| crystal | system | functional | remark | length of the new Ti-C bond in the product [Å] |
|---|---|---|---|---|
| hydroxylated anatase TiO$_2$(001) with 4.7 terminal OH/nm² | reaction O-Ti(NMe2)3* → O-Ti(NMe2)(NMeCH2)* + HNMe2 (hydrogen transfer between ligands; following O-H* + Ti(NMe2)4 → O-Ti(NMe2)3* + HNMe2; the grafted Ti is bonded to one O of the surface), 1.28 nm² surface cell | r2SCAN+rVV10 | the starting surface has a lower form | 2.05 |